Calculated properties

AuAl2 (Fm-3m); RPBE on rescaled r2SCAN geometries (remark: not checked against measurements); bulk ballistic G/A along [1-10] (T = 300 K) 0.698 ×10¹⁵ S/m²
TaC (Fm-3m); RPBE on rescaled r2SCAN geometries (remark: not checked against measurements); bulk ballistic G/A along [001] (T = 300 K) 0.929 ×10¹⁵ S/m²
Ta2N (P-3m1); r²SCAN (remark: not checked against measurements); bulk ballistic G/A along [11-2-3] (T = 300 K) 0.868 ×10¹⁵ S/m²